{"formula": "V_O with added N near the a-Al2O3/a-InGaZnO4 interface", "case": "distance from interface 1 into the amorphous InGaZnO4: 1.5 Å", "xc": "HSE06", "remark": "one site in one model; the passivant doesn't stay bonded at the defect; the defect moves or rebonds away from this site; its depth differs with its charge; this method missed its lab check", "isotropic 14N hyperfine parameter at the most spin-polarized atom in charge state +4 [MHz]": 14.4}
{"formula": "N-decorated O vacancy near the interface of amorphous SiO2 on amorphous InGaZnO4 (interface model 2)", "case": "distance from interface 1 into the amorphous SiO2: 5.7 Å", "xc": "HSE06", "remark": "one site in one model; this method missed its lab check", "isotropic 14N hyperfine parameter at the most spin-polarized atom in charge state +1 [MHz]": 29.4}